First-principles data

Mg2CdZnSe4 in P-4m2
functional: DD-RSH-CAM+SOC
theoretical smallest direct gap: 3.122 eV

BaBi2ZrO6 in R-3, at 3 GPa
functional: HISS+SOC
theoretical smallest direct gap: 4.098 eV